F on O's site in amorphous Ga-Zn oxide (Ga:Zn = 1:2) (charge +1, as a fluoride ion, with F bonded to Ga at 1.90 Å, Zn at 2.10 Å, Zn at 2.27 Å) was studied in r2SCAN (remark: a learned potential made the glass), where its highest harmonic wavenumber of the defect's atoms, with the host held equals 411 cm-1 and its Bader charge of that F equals -0.79 e.
Within r2SCAN, interstitial H near the GeO2/Ge(001) interface (0.3 Å into the amorphous GeO2 from interface 2, bonded to 1 O at charge +1, bonded to 1 Ge at charge -1) (remark: one site in one model; a metastable level in HSE06; its rebonding leaves an atom further out short of a bond; the same calculation in HSE06 missed its lab check) is found to have a transition level above valence band of Ge (0/-1) of 0.17 eV.
Rh(CH2CHCHCH2)Cp adsorbed on Rh(211) precovered with 7.3 CO per nm² (1.78 nm² cell) was studied in rev-vdW-DF2 (remark: this method missed its lab check on clean surfaces; it binds differently on the clean surface), where its change in adsorption energy from the clean surface (positive if weaker) equals 0.73 eV.
Within optB88-vdW//rev-vdW-DF2, the reaction Al(N(CH3)2)3I* → Al(N(CH3)2)2I* + N(CH3)2* on Al/Cu-terminated η2-CuAl(001) (axes b < c < a) (remark: this method puts whole depositions too far uphill) is found to have a reaction energy (each species adsorbed separately) of -0.38 eV.
Within r2SCAN + T-matrix, Ti at an interstitial site (Ti_{i}) in 4H-SiC (No. 186) (4H polytype, charge +2, 2 unpaired electrons) (remark: not checked against measurements; the defect's scattering is probably a little low; a charged defect's resonance can depend on the cell's size; leaves out scattering by the defect's spin or reorientation) is found to have a lowest resonant phonon-scattering frequency (sharp or broad, from the scattering phase shifts) of 6.3 THz.
Nb_4 cluster on the clean GaAs(110) surface (lowest form found, unreacted with the surface) was studied in rev-vdW-DF2 (remark: the same calculation in r2SCAN+rVV10 missed its lab check; a much lower form counts as reacted only by a slightly stretched bond; a larger cell may hold a lower, longer shape; rests on an intact structure that is metastable against reacting with the surface; the program warned about an electronic state; a cluster reacted with the surface in this method; the flat form isn't level), where its binding energy per atom against free atoms (positive if bound) equals 5.82 eV.
Within HSE06 at r2SCAN's lattice, a Si dopant on a Sn site (SiSn) in rutile SnO2 (No. 136) (charge 0, D2h symmetry, local vibrational mode: the 2nd highest of 3, mostly of atoms other than the defect's Si, in a phonon gap) (remark: its lab check passed, but had no case like this; may lie within the host's longitudinal optical band) is found to have a harmonic wavenumber of 394 cm-1.
PbTiO3 perovskite ((110) film at 0% biaxial strain, space group P1, pseudocubic axes a ≤ b) was studied in LDA (remark: the same calculation in PBEsol on the r2SCAN+rVV10 structure missed its lab check), where its optical permittivity along a equals 7.82, its optical permittivity along b equals 7.31 and its optical permittivity along c equals 7.63.
Within ωB97M-V/SMD//B3LYP-D4 with no outer waters, [TiO(C2H3O2)2(OH)2]2- in aqueous media (distorted octahedral, singlet, ligand bound by 3 carboxyl O; ligand, in any protonation state: acetate) is found to have a lowest Wiberg bond order from Ti to the ligand's carboxyl O of 0.19, a highest Wiberg bond order from Ti to the ligand's carboxyl O of 0.28, a Wiberg bond order from Ti to oxo of 1.76, a lowest Wiberg bond order from Ti to hydroxide of 0.74 and a highest Wiberg bond order from Ti to hydroxide of 0.81.
The reaction Si2Cl6 → SiCl3* + SiCl3* (dissociative adsorption; SiCl3 = trichlorosilyl) on pristine wurtzite ZnO(10-10) (1.34 nm² cell) was studied in transition-state theory on rev-vdW-DF2//r2SCAN+rVV10 (remark: r2SCAN+rVV10 missed its lab check on barriers), where its log10 of the rate constant of crossing the barrier in s⁻¹ (from the adsorbed state, 100 °C) equals 8.5, its log10 of the rate constant of crossing the barrier in s⁻¹ (from the adsorbed state, 200 °C) equals 9.4, its log10 of the rate constant of crossing the barrier in s⁻¹ (from the adsorbed state, 300 °C) equals 9.9 and its log10 of the rate constant of crossing the barrier in s⁻¹ (from the adsorbed state, 400 °C) equals 10.3.
gaseous Hf(allyl)(NMe2)3 (name: (allyl)tris(dimethylamido)hafnium) was studied in ωB97M-V//ωB97X-D3(BJ), where its N 2p share of the orbital emptied by vertical ionization equals 70 %, its H 1s share of the orbital emptied by vertical ionization equals 16 %, its C 2p share of the orbital emptied by vertical ionization equals 7 %, its Hf 5d share of the orbital emptied by vertical ionization equals 5 % and its root-mean-square radius of the orbital emptied by vertical ionization equals 2.3 Å.
P on Si's site in ZrSiO4 (I41/amd) (charge -2, spin 1/2, about C1 symmetry, nucleus: O with 1 P at 1.83 Å and 2 Zr at 2.04 to 2.09 Å, 1.83 Å from the atom with the most spin) was studied in r2SCAN on HSE06 geometries (remark: this charge is never the stable one; in a test radical the isotropic part was over 25% off the all-electron value), where its isotropic ¹⁷O hyperfine coupling a equals -125 MHz and its axial ¹⁷O hyperfine coupling b (A∥ = a + 2b) equals -17.0 MHz.
Within rev-vdW-DF2//r2SCAN+rVV10, the etch step (*N)2(*NH)SiF + HF(g) → (*N)(*NH)SiF2 + *NH (HF breaking the Si-N back bond (to *N)) on β-Si3N4(0001) with 6.0 OH and 6.0 NH per nm² (1.50 nm² cell) (remark: not checked against measurements; the surface is metastable, as it has a lower form) is found to have an adsorption energy before reaction (negative if bound) of -0.58 eV.
an isolated H adatom on W(100) was studied in transition-state theory on RPBE with r2SCAN+rVV10's prefactor (remark: the same calculation in r2SCAN+rVV10 missed its lab check on barriers), where its rate per path of hopping in the second easiest direction (25 °C) equals 1500 s⁻¹, its rate per path of hopping in the second easiest direction (100 °C) equals 170000 s⁻¹, its rate per path of hopping in the second easiest direction (250 °C) equals 3.9e+07 s⁻¹ and its rate per path of hopping in the second easiest direction (400 °C) equals 8.3e+08 s⁻¹.
Within r2SCAN, the Zr-Zr pair (ZrAl–ZrAl) in α-Al2O3 (charge 0, atom: Zr with 6 O at 2.07 to 2.17 Å and 1 Zr at 2.61 Å, part of the defect) (remark: the ground state's spin is unsure) is found to have a Bader charge of Zr (ground state) of 2.09 e.
Within harmonic transition-state theory on rev-vdW-DF2, the reaction ZrCp2Cl2* → ZrCp2Cl* + Cl* on Si-terminated ZrSi2(021) (axes c < a < b) (remark: this method missed its lab check on barriers; DFT didn't follow the whole path) is found to have a log10 of the forward rate constant in s⁻¹ (200 °C) of 9.5, a log10 of the forward rate constant in s⁻¹ (300 °C) of 10.0, a log10 of the forward rate constant in s⁻¹ (400 °C) of 10.4, a log10 of the backward rate constant in s⁻¹ (300 °C, per site at unit coverages) of 6.8 and a log10 of the reaction probability per collision from the gas (300 °C) of 0.0.
A suspended (001)-oriented film, 1.89 nm in thickness, of tetragonal Pt2Si (No. 139) (13 atomic layers, both faces Si-terminated, 300 K, current along [010]) was studied in PBEsol + non-self-consistent spin-orbit coupling on rescaled r2SCAN geometries (remark: not checked against measurements), where its ballistic conductance per width (Fermi level shifted by -0.2 eV) equals 9.29 G₀/nm, its ballistic conductance per width (Fermi level shifted by -0.1 eV) equals 9.51 G₀/nm, its ballistic conductance per width (Fermi level shifted by +0.1 eV) equals 9.07 G₀/nm and its ballistic conductance per width (Fermi level shifted by +0.2 eV) equals 8.42 G₀/nm.
An S atom (in CH3O3S; bonded to 3 O and C; accepting an H bond from O) of reacted MeSO3H (split into CH3O3S (on Cu) and H (on O)) on bare Cu2O(111) (coverage 0.81 per nm²) was studied in r2SCAN ΔSCF on r2SCAN+rVV10 geometries (remark: its lab check passed, but had no case like this; another termination may be more stable; the surface is metastable, as it has a lower form; includes a rearrangement of the slab; other products may be lower; less sure, as electrons probably drifted into a level that the hole pulls down), where its core-level S 2p3/2 binding energy (from the vacuum level of the adsorbate-free surface, calibrated to one measured line) equals 173.23 eV.
the gas-phase oxidative addition Rh(Me-amd)(CO)2 + HBr → RhH(Me-amd)Br(CO)2 (Me-amd: N,N'-dimethylacetamidinate) was studied in ωB97X-D3(BJ) (remark: the path may end in a higher isomer of the product), where its reaction entropy at 298 K and 1 bar equals -159.9 J/(mol K) and its zero-point contribution to the reaction enthalpy equals 11.4 kJ/mol.
gaseous CoCp(C2H4)2 (name: (cyclopentadienyl)bis(ethylene)cobalt) was studied in G0W0@ωB97X-D3(BJ)//ωB97X-D3(BJ) (remark: not checked against measurements), where its binding energy of occupied level 25 (counted from the highest, with levels of like energy grouped) equals 27.1 eV.
the reaction H2* → 2 H* on Ru(10-15) precovered with 2.4 acac per nm² (1.69 nm² cell, acac: acetylacetonate) was studied in harmonic transition-state theory on RPBE//rev-vdW-DF2 (remark: it may split as it lands), where its log10 of the forward rate constant in s⁻¹ (200 °C) equals 13.0, its log10 of the forward rate constant in s⁻¹ (300 °C) equals 13.1 and its log10 of the forward rate constant in s⁻¹ (400 °C) equals 13.1.
A vanadium dopant on a Ga site in β-Ga2O3 (charge +1, spin 1/2, on the Ga site with 6 O at a mean 2.00 Å, about Cs symmetry, nucleus: O with 1 V at 1.87 Å and 2 Ga at 1.89 Å, 1.87 Å from the atom with the most spin) was studied in HSE06, where its principal ¹⁷O hyperfine value (smallest in size) equals 4.34 MHz, its principal ¹⁷O hyperfine value (middle in size) equals 4.51 MHz, its principal ¹⁷O hyperfine value (largest in size) equals 9.44 MHz and its core-polarization part of the isotropic ¹⁷O hyperfine coupling equals -3.92 MHz.
Interstitial Zr (Zr_{i}) in m-ZrO2 (net spin 0 μB at charge +4 and 1 μB at charge +3) was studied in DD-r2SCAN (remark: an unsure charge correction; such values missed their lab check), where its vertical emission energy if radiative (electron capture at charge +4) equals 1.84 eV and its vertical photoionization energy (electron release from charge +3) equals 3.59 eV.
Hf0.5Zr0.5O2 in the antipolar Pbca structure, dual-substituted on the cation sublattice with 6.25% La and 6.25% P (stress-free, one quasi-random Hf14Zr14La2P2O64 cell) was studied in r2SCAN+rVV10 (remark: not checked against measurements; the polar phase is strongly distorted; a more distorted form of the stress-free polar phase is lower), where its energy relative to the polar Pca21 phase equals -19.7 meV per formula unit.
Within r2SCAN, a Zn atom (bonded to 4 O; 2.87 Å from the defect) at interstitial H (charge -1; as a hydroxyl; nearest metals Zn at 2.4 Å, In at 2.5 Å, Zn at 2.8 Å, Zn at 2.8 Å and Zn at 2.9 Å) in amorphous In-Zn oxide (In:Zn = 2:1) (remark: not checked against measurements; a learned potential made the glass; it may ionize in a larger cell; metals trap two of the electrons, and in HSE06 such forms are almost never as stable as charge +1; includes a lasting rearrangement of the glass; without the cell's charged background, about 0.2 eV higher per unit of positive charge; with the core hole its sign may differ) is found to have an initial-state Zn 1s binding-energy shift (relative to its element's mean in the defect-free film) of 0.22 eV and an initial-state Zn 1s binding-energy shift (relative to the same atom without the defect) of 0.06 eV.
solid C6H18Cl2NSbSi2 (SMILES C[Si](C)(C)[N]([Sb]([Cl])[Cl])[Si](C)(C)C) (molecular crystal, space group P32, 9 formula units per primitive cell) was studied in r2SCAN+rVV10//rev-vdW-DF2 (remark: the same calculation in rev-vdW-DF2 missed its lab check on differences between like compounds), where its static sublimation energy (no vibrations) equals 104.5 kJ/mol and its sublimation enthalpy at 298 K (estimated as the static energy minus 2RT) equals 99.6 kJ/mol.
hexagonal SiC (4H, P6₃mc) with 1.3×10²¹ Se atoms/cm³ occupying 2.78% of the Si positions (periodic array of neutral dopants, site beside 4 C (quasi-cubic), at the undoped r2SCAN lattice, site symmetry 3m, no spin-orbit coupling) was studied in LAK on r2SCAN geometries (remark: not checked against measurements; another form is close in energy, and other methods may prefer it; one dopant per cell can't show mixed charge states), where its number of free carriers per dopant in the host's bands equals 0.00.
Within harmonic transition-state theory on rev-vdW-DF2, cyclo[C(CH2CH3)(SiI3)CHCHCHCH](ad) → C2H5C5H4(ad) + SiI3(ad) on CoSi2(110) (Co/Si termination) (remark: this method missed its lab check on barriers) is found to have a log10 of the forward rate constant in s⁻¹ (200 °C) of 8.5, a log10 of the forward rate constant in s⁻¹ (300 °C) of 9.0, a log10 of the forward rate constant in s⁻¹ (400 °C) of 9.4, a log10 of the backward rate constant in s⁻¹ (300 °C, per site at unit coverages) of -5.9 and a log10 of the reaction probability per collision from the gas (300 °C) of -0.1.
Within ωB97M-V//ωB97X-D3(BJ), the gas-phase dissociation BMe3(OMe2)⁺ → BMe3⁺ + Me2O (remark: not checked against measurements) is found to have a dissociation energy at 0 K of 1.68 eV.
an O vacancy with added NH near the a-HfO2/a-InGa3Zn2O8 interface (0.2 Å into the amorphous HfO2 from interface 1) was studied in HSE06 (remark: one site in one model; the passivant doesn't stay bonded at the defect; includes a wider rearrangement of the stack; this method missed its lab check), where its transition level above valence band of amorphous InGa3Zn2O8 (+6/+5) equals 1.52 eV.
the gas-phase conversion of ScBrF2 to ScF3 via protonolysis by HF with release of HBr was studied in CCSD(T)//ωB97X-D3(BJ) (remark: the same calculation in ωB97M-V missed its lab check on transition metals' reaction enthalpies), where its reaction enthalpy at 298 K equals -8.6 kJ/mol.
a single Ti adatom on monolayer MoSe2 was studied in r2SCAN+rVV10 in VASP (remark: this method missed its lab check on barriers; the program warned about an electronic state), where its hopping diffusion barrier in the easiest direction equals 0.410 eV.